{"formula": "marcasite-type osmium diphosphide(010) slab", "case": "8.8 Å thick film", "xc": "WC", "ionization potential [eV]": 5.22}